r²SCAN+rVV10 gives Zr<sub>6</sub>CI<sub>14</sub> (No. 64) an average Bader charge of Zr of 1.72 e, an average Bader charge of C of -2.43 e and an average Bader charge of I of -0.56 e.
r²SCAN+rVV10 gives FrTl<sub>2</sub>Cl<sub>3</sub> (No. 139) an average Bader charge of Fr of 0.86 e, an average Bader charge of Tl of 0.74 e and an average Bader charge of Cl of -0.78 e.
DFT (r2SCAN) gives M'-gadolinium tantalate an average Bader charge of Gd of 2.23 e, an average Bader charge of Ta of 2.97 e and an average Bader charge of O of -1.30 e.
DFT (r2SCAN) gives Mg<sub>4</sub>PdCu<sub>2</sub> (No. 166) an average Bader charge of Mg of 1.50 e, an average Bader charge of Pd of -2.04 e and an average Bader charge of Cu of -1.97 e.
r²SCAN+rVV10 predicts that C<sub>3</sub>H<sub>3</sub>NOS<sub>2</sub> (No. 14) has an average Bader charge of C of 0.46 e, an average Bader charge of H of 0.27 e, an average Bader charge of O of -1.23 e, an average Bader charge of N of -1.34 e and an average Bader charge of S of 0.20 e.
DFT (r2SCAN) gives Mg2Pt9Zn (P4/mmm) an average Bader charge of Mg of 1.66 e, an average Bader charge of Pt of -0.46 e and an average Bader charge of Zn of 0.80 e.
DFT (r2SCAN) gives anti-ThCr2Si2-type Ce<sub>2</sub>BiO<sub>2</sub> (No. 139) an average Bader charge of Ce of 1.95 e, an average Bader charge of Bi of -1.26 e and an average Bader charge of O of -1.33 e.
r²SCAN+U predicts that Li<sub>4</sub>CoIrO<sub>6</sub> (No. 5) has an average Bader charge of Li of 0.90 e, an average Bader charge of Co of 1.49 e, an average Bader charge of Ir of 1.99 e and an average Bader charge of O of -1.18 e.
DFT (r2SCAN) predicts that TlYSi<sub>2</sub>O<sub>6</sub> (No. 15) has an average Bader charge of Tl of 0.78 e, an average Bader charge of Y of 2.30 e, an average Bader charge of Si of 3.32 e and an average Bader charge of O of -1.62 e.
DFT (r2SCAN) gives ScCu<sub>2</sub>Zn (No. 194) an average Bader charge of Sc of 1.59 e, an average Bader charge of Cu of -0.74 e and an average Bader charge of Zn of -0.12 e.
DFT (r2SCAN) predicts that NiPd14Ga (Amm2) has an average Bader charge of Ni of 0.38 e, an average Bader charge of Pd of -0.08 e and an average Bader charge of Ga of 0.70 e.
DFT (r2SCAN) gives Pt2CuZn5 (I4/mmm) an average Bader charge of Pt of -0.86 e, an average Bader charge of Cu of -0.07 e and an average Bader charge of Zn of 0.36 e.